formula, symmetry, case, functional, remark, result, expt.
CsNaLiGaAs2, Pbcm, -, HSE06+D3, -, formation energy -0.68 eV/atom, -
SrFe2Ni3, #191, -, r²SCAN, -, mean surface energy of the equilibrium shape 1.60 J/m²; share of the equilibrium shape on its main form of face 34 %; flatness of the equilibrium shape 1; elongation of the equilibrium shape 1.17; sphericity of the equilibrium shape 0.97; formation energy of a 5 nm particle 0.199 eV per atom, -
Ag2SiTe3, #44, -, r2SCAN+rVV10, -, volume 30.0 Å³/atom, -
MgMnO3, #161, -, HSE, -, volume 9.3 Å³/atom, -
α-Al2O3, R-3c, -, GGA-PBEsol, -, density 3.95 g/cm³; energy above competing phases -300 meV/atom, "density = 3.97 g/cm³ (α, theoretical density)"
beta-hafnium, -, -, r²SCAN, -, density 13.36 g/cm³; energy above competing phases 211 meV/atom; states at Fermi level 1.80 per eV per atom, "density = 12.61 g/cm³ (bcc, 2273 K)"
zinc-blende gallium nitride(110), -, slab: large, the study of adsorption in HSE06 (starting from r2SCAN's structures), at this coverage, adsorption energy of H by HSE06 -0.31 eV, -
Sr4Cu2ScInO6Se2, #11, -, r²SCAN, -, density 5.58 g/cm³; energy above competing phases 11 meV/atom; cohesive energy 5.08 eV/atom, -